r2SCAN+rVV10 gives OH adsorbed on TiN(111) terminated by a complete F layer on the sites of the next N layer (molecular adsorption, coverage 1.08 nm⁻²) (remark: an idealized termination; at best metastable, as a reacted form is lower in r2SCAN+rVV10; a bond of the surface opens) a shortest adsorbate–surface O–Ti distance of 2.11 Å and a largest adsorption-induced change in O-H bond length of -0.008 Å.